Simulation summary

* spinel N4Si3, +1.8% shear deformation between [001] and [110]: GFN1-xTB (tight binding) strain energy 1.875 meV per atom, shearing stress (τ) 3.703 GPa
* Ge2As2Te5 (P-3m1), +1% uniaxial strain along [11-20]: rev-vdW-DF2 mean ε_trans -0.293 %